r2SCAN with half a core hole run on a-InGaZnO4 (cooling rate 270 K/ps), O atom (neighbours Ga at 1.92 Å (which has 4 O), Zn at 2.03 Å (4 O), Zn at 2.07 Å (3 O), In at 2.12 Å (5 O); 2.48 Å from the defect) at an O vacancy (charge 0; the missing O was bonded to 2 In and 1 Zn; nearest metals Zn at 1.7 Å, In at 1.9 Å, In at 2.4 Å, Zn at 2.9 Å and Zn at 3.1 Å), 1 eV broadening, energies calibrated against the measured ZnO peak (remark: not checked against measurements; a learned potential made the glass) finished: absorption cross-section at the only O K-edge peak = 1.32 Mb